[revPBE] ordered KTa0.5Nb0.5O3 (P4mm), -1% biaxial strain in the (001) plane: orientationally averaged effective hole mass (harmonic average) = 1.572 mₑ
[HSEsol] BiRbTe2 (P63/mmc): calculated band gap E_g = 1.48 eV
[PET-OMat-S (machine-learned potential)] ordered Nb0.5Ta0.5 (R-3m): C11 = 150.1 GPa, C12 = 209.4 GPa, C13 = 149.4 GPa, C33 = 206.3 GPa, C44 = -41.02 GPa
[r2SCAN] Sc2In3AlN6 (Fmmm), +2.25% shear strain between [010] and [001]: calculated lowest direct bandgap = 1.694 eV